Calculations on the Be$_{2}$RhNiTa$_{2}$(112) surface (Cmcm, #63) (non-spin-polarized) with DFT-r2SCAN yield a specific surface energy of 2.63 J/m².

With DFT-r2SCAN, we obtain for the Sn$_{2}$Ca$_{3}$O$_{7}$(001) surface (Pnma, #62) a specific surface energy of 1.21 J/m².

With r2SCAN+rVV10, we obtain for the (101) surface of LaGaTe2 (P21/m) a specific surface energy of 0.60 J/m².

Calculations on the (11-1) surface of NaGdAg3Ir3(SO4)8 (C2) with DFT-r2SCAN (remark: may be polar) yield a specific surface energy of 0.51 J/m².